Computed values

Crystal, Symmetry, Theory, Result
Na₂Mg₂BiAs (sodium magnesium bismuth arsenide), P4mm, r2SCAN+rVV10, mean Bader effective charge Q_B of Na 0.83 e; mean Bader effective charge Q_B of Mg 1.54 e; mean Bader effective charge Q_B of Bi -2.33 e; mean Bader effective charge Q_B of As -2.41 e
Ag₆HgF₁₂ (silver mercury fluoride), R3̄, r2SCAN, mean Bader effective charge Q_B of Ag 1.12 e; mean Bader effective charge Q_B of Hg 1.37 e; mean Bader effective charge Q_B of F -0.68 e
NiGaTe₂ (nickel gallium telluride), I4̄2d, r2SCAN+rVV10, mean Bader effective charge Q_B of Ni 0.06 e; mean Bader effective charge Q_B of Ga 0.59 e; mean Bader effective charge Q_B of Te -0.32 e
La3SbPO, P21/m, r2SCAN+rVV10, mean Bader effective charge Q_B of La 1.67 e; mean Bader effective charge Q_B of Sb -1.80 e; mean Bader effective charge Q_B of P -1.84 e; mean Bader effective charge Q_B of O -1.36 e
MnCu₅ intermetallic, Cmmm, r2SCAN, mean Bader effective charge Q_B of Mn 0.70 e; mean Bader effective charge Q_B of Cu -0.14 e
ZrAuZnSn, Pmmm, r2SCAN, mean Bader effective charge Q_B of Zr 1.44 e; mean Bader effective charge Q_B of Au -1.14 e; mean Bader effective charge Q_B of Zn -0.03 e; mean Bader effective charge Q_B of Sn -0.26 e
Pd5SbSe, P4/mmm, r2SCAN, mean Bader effective charge Q_B of Pd -0.08 e; mean Bader effective charge Q_B of Sb 0.61 e; mean Bader effective charge Q_B of Se -0.19 e
Ni₆CuB₂ (nickel copper boride), Immm, r2SCAN, mean Bader effective charge Q_B of Ni 0.07 e; mean Bader effective charge Q_B of Cu -0.01 e; mean Bader effective charge Q_B of B -0.22 e
Y₂CoIrAl₄ intermetallic, Amm2, r2SCAN, mean Bader effective charge Q_B of Y 1.65 e; mean Bader effective charge Q_B of Co -3.33 e; mean Bader effective charge Q_B of Ir -4.24 e; mean Bader effective charge Q_B of Al 1.07 e
Ca5ZnIn4, P4/mmm, r2SCAN, mean Bader effective charge Q_B of Ca 1.30 e; mean Bader effective charge Q_B of Zn -1.30 e; mean Bader effective charge Q_B of In -1.31 e
La₂ZnRuO₆ (lanthanum zinc ruthenium oxide), R3̄, r2SCAN, mean Bader effective charge Q_B of La 2.15 e; mean Bader effective charge Q_B of Zn 1.39 e; mean Bader effective charge Q_B of Ru 1.79 e; mean Bader effective charge Q_B of O -1.25 e
LuBiO₄ (lutetium bismuth oxide), P2/c, r2SCAN, mean Bader effective charge Q_B of Lu 2.27 e; mean Bader effective charge Q_B of Bi 2.55 e; mean Bader effective charge Q_B of O -1.21 e
gamma-LiIO₃, -, r2SCAN, mean Bader effective charge Q_B of Li 0.91 e; mean Bader effective charge Q_B of I 2.69 e; mean Bader effective charge Q_B of O -1.20 e
Ca2Mn12P7, P-6, r2SCAN, mean Bader effective charge Q_B of Ca 1.36 e; mean Bader effective charge Q_B of Mn 0.61 e; mean Bader effective charge Q_B of P -1.43 e
KLiCdO₂ (potassium lithium cadmium oxide), C2/m, r2SCAN, mean Bader effective charge Q_B of K 0.81 e; mean Bader effective charge Q_B of Li 0.88 e; mean Bader effective charge Q_B of Cd 1.06 e; mean Bader effective charge Q_B of O -1.37 e
Rb₂TlScF₆ (rubidium thallium scandium fluoride), R3̄, r2SCAN, mean Bader effective charge Q_B of Rb 0.91 e; mean Bader effective charge Q_B of Tl 0.88 e; mean Bader effective charge Q_B of Sc 2.23 e; mean Bader effective charge Q_B of F -0.82 e
GdCl3, P63/m, r2SCAN, mean Bader effective charge Q_B of Gd 2.13 e; mean Bader effective charge Q_B of Cl -0.71 e
Zr₃RuIr₂Ga₃ intermetallic, P6̄2m, r2SCAN, mean Bader effective charge Q_B of Zr 1.66 e; mean Bader effective charge Q_B of Ru -1.12 e; mean Bader effective charge Q_B of Ir -1.88 e; mean Bader effective charge Q_B of Ga -0.03 e
Ba₃Pt₂Zn₂As₄ (barium platinum zinc arsenide), P3̄m1, r2SCAN+rVV10, mean Bader effective charge Q_B of Ba 1.32 e; mean Bader effective charge Q_B of Pt -0.85 e; mean Bader effective charge Q_B of Zn 0.54 e; mean Bader effective charge Q_B of As -0.84 e
Cs₃LaPm₂S₆ (cesium lanthanum promethium sulfide), C2/m, r2SCAN+rVV10, mean Bader effective charge Q_B of Cs 0.79 e; mean Bader effective charge Q_B of La 1.93 e; mean Bader effective charge Q_B of Pm 1.96 e; mean Bader effective charge Q_B of S -1.37 e
Ta₃Au₂ intermetallic, I4/mmm, r2SCAN, mean Bader effective charge Q_B of Ta 0.57 e; mean Bader effective charge Q_B of Au -0.86 e
Cd2ZrF8·6H2O, C2/c, r2SCAN+rVV10, mean Bader effective charge Q_B of Cd 1.48 e; mean Bader effective charge Q_B of Zr 2.89 e; mean Bader effective charge Q_B of O -1.25 e; mean Bader effective charge Q_B of H 0.65 e; mean Bader effective charge Q_B of F -0.77 e
YMg3Pt12, P4/mmm, r2SCAN, mean Bader effective charge Q_B of Y 1.78 e; mean Bader effective charge Q_B of Mg 1.66 e; mean Bader effective charge Q_B of Pt -0.56 e
C13H13ClN4O6, P-1, r2SCAN+rVV10, mean Bader effective charge Q_B of C 0.39 e; mean Bader effective charge Q_B of H 0.17 e; mean Bader effective charge Q_B of O -1.02 e; mean Bader effective charge Q_B of N -1.14 e; mean Bader effective charge Q_B of Cl 3.30 e